Calculations on K4La3InO8 (R-3m) with r2SCAN shifted to the HSE06 gap yield a long-wavelength limit of the optical refractive index n_∞ of 1.86, an ε_inf of 3.46, an index of refraction at 589 nm of 1.90, a static electronic birefringence of 0.095, a birefringence Δn at 589 nm of 0.106 and an Abbe number (ν_d) of 31.

Calculations on Bi2ZnNiO6 (P21/c) with r2SCAN+U yield a 6s orbital population per Bi atom (occupied states) of 1.5, an occupied Bi 6s band center relative to the Fermi level of -9.04 eV, a 6p orbital population per Bi atom (occupied states) of 1.2, an occupied Bi 6p band center relative to the Fermi level of -4.68 eV, a 3d orbital population per Zn atom (occupied states) of 9.9 and an occupied Zn 3d band center relative to the Fermi level of -5.27 eV.

Calculations on NbCoRhIr (Pmmm) with r2SCAN yield a maximum spin moment within an atomic sphere of 1.62 Bohr magnetons.

Calculations on La2Fe2Ge2C (C2/m) with r2SCAN yield a total magnetic moment per atom of 0.00 μB/atom.

Calculations on AcCd5 (P6/mmm) with r2SCAN yield a formation energy of -0.28 eV/atom.

Calculations on SrAgFe2Cl8 (C2/m) with HSE06 yield a calculated direct gap E_g^dir of 1.42 eV.

Calculations on Tl2Ra2Ca3Cu4O12 (I4/mmm) with r2SCAN+U yield a V_zz(Tl) of -74.1 ×10²¹ V/m², a η of the EFG at Tl of 0.00, a V_zz(Ra) of -7.60 ×10²¹ V/m² and a η of the EFG at Ra of 0.00.

Calculations on KU3O9 (Cmmm) with r2SCAN+U yield a convex hull distance ΔE_hull of 32 meV per atom and a density of 6.34 g/cm^3.

With r2SCAN+rVV10 shifted to the HSE06 gap, we obtain for Tl2SeI2Br4 (I4/m) a calculated absorption onset energy minus bandgap of 0.28 eV, a threshold energy for direct absorption of 10 per micrometer of 2.48 eV, a linear absorption coefficient (direct transitions, 589 nm) of 0.00 per μm and an ideal solar cell efficiency η (thickness L = 0.5 μm, direct absorption) of 13.9 %.

With r2SCAN, we obtain for AuP2O6 (C2/c) an effective hole mass 11° away from the [101] direction of 7.9 m_e, a hole effective mass along b of 9.5 m_e and an effective hole mass 26° away from the [10−1] direction of 30 m_e.

Calculations on KGaP4O12 (C2/m) with r2SCAN+SOC yield a spin-orbit-induced spin splitting in the valence band of 0.00 meV, a valence-band spin-splitting strength α_v of 0.00 eV Å, a CB spin splitting of 0.00 meV and a CB spin-splitting coefficient α of 0.00 eV Å.

Calculations on BaAg2Al (P63/mmc) with r2SCAN yield a 5p orbital population per Ba atom (occupied states) of 6.0, an occupied Ba 5p band center relative to the Fermi level of -14.15 eV, a 4d orbital population per Ag atom (occupied states) of 9.8, an occupied Ag 4d band center relative to the Fermi level of -5.20 eV, a 3p orbital population per Al atom (occupied states) of 3.0 and an occupied Al 3p band center relative to the Fermi level of -2.08 eV.

With r2SCAN, we obtain for IrPtGe2 (Pmc21) a N_5d(E_F) of Ir in states/(eV·Ir atom) of 0.17, a N_5d(E_F) of Pt in states/(eV·Pt atom) of 0.095, a N_4s(E_F) of Ge in states/(eV·Ge atom) of 0.024 and a N_4p(E_F) of Ge in states/(eV·Ge atom) of 0.11.

With r2SCAN+U, we obtain for Cs2RbMo3F12 (R-3m) a 2p orbital population per F atom (occupied states) of 5.7 and a fluorine 2p band centre (filled states only, valence band top at zero) of -4.50 eV.

With r2SCAN, we obtain for Ti6BP2 (P-62m) a N_3d(E_F) of Ti in states/(eV·Ti atom) of 0.40, a N_2p(E_F) of B in states/(eV·B atom) of 0.033 and a N_3p(E_F) of P in states/(eV·P atom) of 0.038.

With r2SCAN, we obtain for Li3TaO4 (Pmn21) a Bader volume averaged over Li sites of 3.0 Å^3, a Bader volume averaged over Ta sites of 11.4 Å^3 and a Bader volume averaged over O sites of 17.2 Å^3.

With r2SCAN, we obtain for Y3Ni4Ga4 (I-43m) a total magnetic moment per atom of 0.14 μB/atom.

Calculations on Sc8FeGa2 (C2/m) with r2SCAN yield an unscreened plasma frequency of 2.06 eV, a square root of the mean-square Fermi velocity of 2.35 ×10⁵ m/s, an electrical resistivity times electron MFP of 28.9 ×10⁻¹⁶ Ω m², a ħω_p,min of 1.66 eV, a largest principal value of ω_p of 2.48 eV and a ρ × λ (best axis) of 22.0 ×10⁻¹⁶ Ω m².

Calculations on InGa4Al (C2/m) with r2SCAN yield a NN Ga–Al separation of 2.60 Å, a smallest gallium–gallium separation d_min of 2.62 Å and a NN In–Ga separation of 2.73 Å.

With r2SCAN, we obtain for CsCrTe2O8 (P-3) an energy separation to the next valence band of the same spin of 0.13 eV.

With r2SCAN+rVV10, we obtain for AuAsO2 (C2) an elastic constant C44 of 15.7 GPa, an elastic constant C55 of 12.4 GPa, an elastic constant C66 of 34.0 GPa, an elastic constant C15 of 0.4 GPa, an elastic constant C25 of 3.4 GPa and an elastic constant C35 of -0.3 GPa.

Calculations on Ba7Au4O (C2/m) with r2SCAN yield an elastic constant C11 of 39.0 GPa, an elastic constant C12 of 12.5 GPa, an elastic constant C13 of 15.7 GPa, an elastic constant C22 of 39.0 GPa, an elastic constant C23 of 25.3 GPa and an elastic constant C33 of 34.7 GPa.

Calculations on CaRuO3 (R-3) with r2SCAN yield a 4d orbital population per Ru atom (occupied states) of 5.9, a ruthenium 4d band centre (filled states only, valence band top at zero) of -3.78 eV, a 2p orbital population per O atom (occupied states) of 5.0 and an oxygen 2p band centre (filled states only, valence band top at zero) of -4.43 eV.

Calculations on Li4PdGeO6 (C2) with r2SCAN yield an effective hole mass 11° away from the [101] direction of 2.9 m_e, a hole effective mass along b of 3.4 m_e and an effective hole mass 11° away from the [10−1] direction of 9.8 m_e.